Q: What does r²SCAN+D4 give for Na2AgIn3S6 (space group C2/m)?
A: The directionally averaged hole effective mass (harmonic mean) is 0.496 m_0, the modulus of rigidity (Hill average) is 32.94 GPa, the E_Hill is 84.04 GPa, the ΔE_mix vs. R-3m NaInS2 and R-3m AgInS2 is -0.719 meV/atom, the Poisson's ratio from the Hill-averaged bulk and shear moduli is 0.276 and the vL (polycrystal) is 4.752 km/s.

Q: What does r²SCAN give for silicon-site bismuth (site 3 of 5) in PbSi5Ge6 (space group P3m1) (with 20% bismuth)?
A: The average nearest-neighbor distance at the 4-coordinate dopant site is 2.726 Å and the change in average atomic volume is 12.78 %.

Q: What does HSEsol give for oxygen-site chlorine (next to 1 Ti) in tetragonal lead(II) titanate (space group P4mm) (with 8.33% chlorine)?
A: The theoretical width of the largest electronic gap close to EF is 2.058 eV, the theoretical E_gap (HOMO-LUMO) is 0.668 eV, the net spin magnetic moment per cell is 1 Bohr magnetons and the highest spin magnetic moment among all atomic sites is 0.771 Bohr magnetons.

Task: estimate the GGA-PBEsol result for a neutral silver-on-lithium antisite defect in NaLiAg2Cl4 (space group Pmm2) (32 atoms per supercell).
Answer: theoretical width of the largest electronic gap close to EF 1.560 eV and theoretical E_gap (HOMO-LUMO) 1.560 eV